Calculated properties

PBEsol run on ordered Sn0.5Ge0.25Si0.25 [No. 160], neutral Sn monovacancy (next to 1 Si and 3 Sn), 28-atom cell finished: density of electronic states g(E) within roughly 0.4 eV on either side of the Fermi level = 0.265 states/eV per atom
PBEsol run on ordered PtNiSi0.5Ge1.5 [No. 6] finished: density of electronic states g(E) within roughly 0.4 eV on either side of the Fermi level = 0.327 states/eV per atom
PBE run on NiAl2O4 [Fd-3m], Fe substituting for Ni, 1 in 4 (remark: doubtful) finished: density of electronic states g(E) within roughly 0.4 eV on either side of the Fermi level = 0.435 states/eV per atom, DOS spin polarization near EF = -99.99 %
PBEsol+SOC run on Mo2Zr [No. 141], Sc incorporated on the Zr sublattice, under -0.8% of biaxial strain in the (001) plane, 12.5% Sc finished: density of electronic states g(E) within roughly 0.4 eV on either side of the Fermi level = 0.661 states/eV per atom
optB88-vdW run on NbWS2Se2 [Pmm2], Cl substituting for Se (next to 1 Nb and 2 W), 25% Cl (remark: doubtful) finished: density of electronic states g(E) within roughly 0.4 eV on either side of the Fermi level = 0.261 states/eV per atom
PBE run on AlC2TaTi2 [No. 186], Nb incorporated on the Ta sublattice, 25% Nb finished: density of electronic states g(E) within roughly 0.4 eV on either side of the Fermi level = 0.325 states/eV per atom
LDA run on Al4CuPt3 [No. 146] finished: density of electronic states g(E) within roughly 0.4 eV on either side of the Fermi level = 0.215 states/eV per atom
r2SCAN run on CsMn2P2 [No. 139], neutral P monovacancy, 25-atom cell finished: density of electronic states g(E) within roughly 0.4 eV on either side of the Fermi level = 0.534 states/eV per atom, DOS spin polarization near EF = -35.54 %, total spin magnetic moment of the cell = 22.75 μ_B, largest local magnetic moment (spin contribution) = 2.714 μ_B
vdW-DF-cx run on CoCuNi [No. 156] finished: density of electronic states g(E) within roughly 0.4 eV on either side of the Fermi level = 1.075 states/eV per atom, DOS spin polarization near EF = -61.88 %, largest local magnetic moment (spin contribution) = 1.567 μ_B
RPBE run on SrPd2Ge2 [I4/mmm] finished: density of electronic states g(E) within roughly 0.4 eV on either side of the Fermi level = 0.543 states/eV per atom
r2SCAN run on CuO (copper monoxide) [No. 131], F incorporated on the O sublattice, 1 in 16 finished: density of electronic states g(E) within roughly 0.4 eV on either side of the Fermi level = 0.592 states/eV per atom
rSCAN run on cattierite (cobalt disulphide), Cl incorporated on the S sublattice, 1 in 16 finished: density of electronic states g(E) within roughly 0.4 eV on either side of the Fermi level = 0.323 states/eV per atom, DOS spin polarization near EF = 82.90 %, total spin magnetic moment of the cell = 6.982 μ_B, largest local magnetic moment (spin contribution) = 1.012 μ_B
r2SCAN run on HfNbO8Ti2 [No. 1] (remark: doubtful) finished: density of electronic states g(E) within roughly 0.4 eV on either side of the Fermi level = 0.284 states/eV per atom
PBEsol run on η-Hf3N2 [R-3m], neutral Hf vacancy (6-fold site), 35-atom cell finished: density of electronic states g(E) within roughly 0.4 eV on either side of the Fermi level = 0.488 states/eV per atom
LDA run on WMo3N4 [P-6m2], O substituting for N (next to 6 Mo), 1 in 16 finished: density of electronic states g(E) within roughly 0.4 eV on either side of the Fermi level = 0.428 states/eV per atom
r²SCAN+rVV10 run on Mo2S6Zr [No. 8] finished: density of electronic states g(E) within roughly 0.4 eV on either side of the Fermi level = 0.456 states/eV per atom